Calculated properties

Crystal	Space group	Case	Method	Remark	Result
InGaZnO4	P2/m	Hf on Ga's site, Ga and Zn ordered in rows, charge +1	r²SCAN	-	QTAIM charge of a single O atom 1.9 Å away from the defect centre -1.29 e; 3-atom average of the O net atomic charge (Bader) at 2.0 Å from the defect center -1.31 e; QTAIM charge of a single O atom 2.2 Å away from the defect centre -1.33 e; QTAIM charge of a single Ga atom 3.2 Å away from the defect centre 1.92 e; 2-atom average of the Zn net atomic charge (Bader) at 3.3 Å from the defect center 1.32 e; 2-atom average of the Ga net atomic charge (Bader) at 3.4 Å from the defect center 1.93 e
alpha-quartz silica	P3221, #154	interstitial oxygen (O_i), charge state -2	r²SCAN	-	QTAIM charge of a single O atom 0.0 Å away from the defect centre -1.60 e; 2-atom average of the Si net atomic charge (Bader) at 1.7 Å from the defect center 3.22 e; QTAIM charge of a single O atom 2.3 Å away from the defect centre -1.60 e; QTAIM charge of a single O atom 2.4 Å away from the defect centre -1.60 e; 2-atom average of the O net atomic charge (Bader) at 2.5 Å from the defect center -1.60 e; QTAIM charge of a single O atom 2.8 Å away from the defect centre -1.61 e
hydroxyl-covered monoclinic HfO2(-111) with OH densities of 2.3 nm⁻² (terminal) and 2.3 nm⁻² (bridging)	-	O atom (bonded to C and Si) of intact adsorbed (3-aminopropyl)triethoxysilane, adsorbed at an areal density of 0.76/nm²	r2SCAN on r2SCAN+rVV10 geometries	partly dissociated, with a bond stretched by over 18%; a bond of the surface opens	net Bader charge of the oxygen atom in the ground state -1.39 e; QTAIM charge of O in the presence of the core hole, including the hole's charge -0.79 e; core-hole-induced increase in the adsorbate's Bader electron count (overestimates CT) 0.13
hydroxylated α-Al2O3(0001) surface with 15.3 bridging OH groups per nm²	-	surface O atom (bonded to H and 2 Al, and to Hf of the adsorbate; donating an H bond to N; level with the adsorbate-free surface's top heavy atom) beside the adsorbed product of the step O-H* + O-Hf(NEtMe)3* → (O)2Hf(NEtMe)2* + HNEtMe (earlier: Hf(NEtMe)4 binds at O-H and loses NEtMe as HNEtMe), adsorbed at an areal density of 0.73/nm²	r2SCAN on r2SCAN+rVV10 geometries	the product may have lower forms	net Bader charge of the oxygen atom in the ground state -1.49 e; QTAIM charge of O in the presence of the core hole, including the hole's charge -0.93 e